Task: estimate the PET-MAD-S 1.6 (machine-learned potential) result for Hf3Rh3SiGe2 (P-6) (remark: doubtful: the cell and its end members may not have kept one structure).
Answer: energy of mixing ΔE_mix (reference states: HfRhGe and HfRhSi, both in space group P-62m) -2.398 meV/atom